Computed values

formula & space group & case & method & remark & result \\
\hline
diamond cubic elemental silicon & - & substitutional tellurium dopant neighboring a silicon vacancy (TeSi–VSi), charge +1, spin 1/2, about Cs symmetry, nucleus: Si with 4 Si at 2.34 to 2.38 Å, 5.94 Å from the atom with the most spin, mean of 2 alike & PBEsol on HSE06 geometries & - & integrated spin magnetization in the atom's Voronoi volume 0.023 electrons \\
the gas-phase dissociation TaF5(NCMe) → TaF5 + MeCN & - & NCMe: acetonitrile & B2GP-PLYP-D3(BJ)//ωB97X-D3(BJ) & not checked against measurements & bond cleavage energy at 0 K 1.04 eV \\
CsCl-type NiAl(110) / about 10 Å of melt-quenched W2C / CsCl-type NiAl(110) junction & - & the lowest in energy of 3 small samples, listed from the bottom up, close-packed rows parallel & RPBE & the same calculation in r2SCAN missed its lab check; a learned potential made the glass; the film is partly ordered & rigid work of separation at the weakest rigid cut 2.82 J m-2; relaxed work of separation at the weakest unrelaxed cut 2.61 J m-2; rigid work of separation (between the lower NiAl and the W2C) 3.62 J/m²; rigid work of separation (between the W2C and the upper NiAl) 2.97 J/m² \\
gaseous Hf(OMe)4(AsH3) & - & name: (arsine)tetramethoxohafnium & ωB97M-V//ωB97X-D3(BJ) & - & proportion of O 2p character in the vertically ionised molecular orbital 54 %; proportion of As 4p character in the vertically ionised molecular orbital 21 %; proportion of H 1s character in the vertically ionised molecular orbital 13 %; proportion of As 4s character in the vertically ionised molecular orbital 6 %; rms radius of the hole orbital for vertical ionization 2.5 Å \\
a-Al$_2$O$_3$ slab with 7.2 surface OH per nm² & - & reaction [CH3O3S]* + MoO2Cl2 → Cl* + [CH3O3S]MoO2Cl at a full inhibitor layer of methanesulfonic acid (bound by MeSO3H + OH* → CH3SO3* + H2O; 3.6 per nm²), less one molecule per cell,, 1.11 nm² cell, gas at 10 Pa & transition-state theory on rev-vdW-DF2//r2SCAN+rVV10 & not checked against measurements; one patch of a glass that a learned potential made; the slab has a lower form; with estimated vibrations & log10 of the net rate per site in s⁻¹ at 250 °C, ignoring competing reactions -6.6; log10 of the net rate per site in s⁻¹ at 400 °C, ignoring competing reactions -5.3; log10 of the net rate per site in s⁻¹ at 550 °C, ignoring competing reactions -4.4 \\
gas-phase reaction [BeEt2]2 → 2 BeEt2 & - & - & PBE0-D3(BJ) & not checked against measurements & 298 K dissociation enthalpy 113.1 kJ mol⁻¹; ΔS$_{rxn}$ at 298 K and 1 bar 203 J/(mol K) \\
cyclo[CH$_2$CH$_2$CH$_2$CH$_2$CH$_2$CH$_2$CHCH]* on Ir(211) & - & - & r2SCAN+rVV10//rev-vdW-DF2 & the same calculation in rev-vdW-DF2 missed its lab check on binding energies & harmonic-oscillator adsorption free energy at 10 Pa, 200 °C -1.45 eV; harmonic-oscillator adsorption free energy at 10 Pa, 300 °C -1.16 eV; harmonic-oscillator adsorption free energy at 10 Pa, 400 °C -0.88 eV \\
amorphous Ga-Zn oxide (Ga:Zn = 1:1) & - & Ga atom (bonded to 4 O; 3.92 Å from the defect) at an O vacancy (charge +2; the missing O was bonded to 1 Ga and 2 Zn; nearest metals Ga at 1.8 Å, Zn at 2.1 Å, Zn at 2.2 Å, Ga at 3.2 Å and Zn at 3.5 Å) & r²SCAN & not checked against measurements; a learned potential made the glass; without the cell's charged background, about 0.2 eV higher per unit of positive charge; with the core hole its sign may differ & initial-state Ga 1s core-level binding energy shift relative to the Ga average in the defect-free film 0.12 eV; initial-state gallium 1s core-electron binding energy minus that of the same atom without the defect -0.01 eV \\
the gas-phase dissociative electron attachment e⁻ + HfCpF → HfCp + F⁻ & - & - & B2GP-PLYP-D3(BJ)//ωB97X-D3(BJ) & not checked against measurements; spin-contaminated & minimum energy thermochemically required for the reaction at 0 K 3.60 eV \\
wurtzite Al0.67Sc0.33N with Zn on 12.5% of the cation sites and compensating vacancies on 4.17% of the N sites & - & stress-free, one quasi-random Al26Sc16Zn6N46 cell, single domain & r2SCAN+rVV10 & not checked against measurements & C11 264 GPa; C12 138 GPa; C13 119 GPa; C33 181 GPa; C44 91 GPa \\
low-density amorphous SiO$_2$ network & - & one Ar atom, at one cell's lowest site, centred 3.37 Å from the nearest atom of the undisturbed glass, closest contact Ar to O 3.38 Å, at rest & r2SCAN+rVV10 & the glass is a bond-switching model & atoms-in-molecules (AIM) charge on argon 0.00 e; maximum host-atom displacement 0.02 Å; energy cost of deforming the glass 0.00 eV \\
bare (0001) face of ruthenium & - & reaction HfCl4 → HfCl4* (between the inhibitors) at a full inhibitor layer of pivalic acid (bound by tBuCOOH → C5H9O2* + ½ H2; 3.8 per nm²), less one molecule per cell,, 1.57 nm² cell & rev-vdW-DF2//r2SCAN+rVV10 & not checked against measurements; other bonds change too; the inhibitors move aside, over an unknown barrier & reaction energy from the separated reactants to the adsorbed products -2.23 eV \\
tetragonal rutile stannic oxide & - & phosphorus dopant on an oxygen site (PO), in the growth that favours it most, with chemical potentials relative to the elements of -1.71 eV for P and -2.81 eV for O & r2SCAN with HSE06 band edges & an unsure finite-size correction; not checked against measurements & formation energy in the +5 charge state with the Fermi level at the valence band maximum -6.08 eV; formation energy in the +3 charge state with the Fermi level at the valence band maximum -2.01 eV \\
bare (001) face of TiSi$_2$ in the C54 structure (Strukturbericht notation) & - & tricarbonyl(trimethylenemethane)ruthenium adsorbed on a full inhibitor layer of (dimethylamino)trimethylsilane (bound by SiMe3(NMe2) → SiC3H9* + C2H6N*; 1.3 per nm²), less one molecule per cell,, 1.57 nm² cell, gas at 10 Pa & transition-state theory on rev-vdW-DF2//r2SCAN+rVV10 & not checked against measurements; the adsorbed molecule has taken so much charge that it has all but reacted; the slab has a lower form; with estimated vibrations & lg θ$_{eq}$ for molecular adsorption at 250 °C, with no reactions considered 0.0 \\
wurtzite gallium(III) nitride & P6$_3$mc, #186 & gallium-site vacancy neighboring a hydrogen interstitial defect (V$_{Ga}$–H$_{i}$), net spin 1 μB at charge +1 and 2 μB at charge 0 & HISS & the spin is unsure; may be a broken-symmetry spin state & generalized coordinate change ΔQ, charge states +1/0 2.00 amu^½ Å; largest atom displacement on changing charge state, +1/0 0.19 Å \\
first transition state in the aqueous cleavage of the Si-N bond of SiCl(OH)2-NHSiH3 (a cluster model of nitride with leftover Cl) by HF & - & 3 further explicit waters, etchant at 1 mol/L, associative path; at this point: Si-F forms and 2 H transfers & B3LYP-D4/C-PCM & - & silicon–nitrogen separation along the bond to the leaving group 1.703 Å; magnitude of the unstable-mode frequency 187 cm^-1; incipient Si–F bond length 2.298 Å; entering group–reaction centre–leaving group angle 83 deg \\